First-principles data

1. ordered In0.5Ga0.5P0.5As0.5 in #8, -1.5% (001) biaxial strain: PET-OMat-S (machine-learned potential) volume per atom 24.6 Å³/atom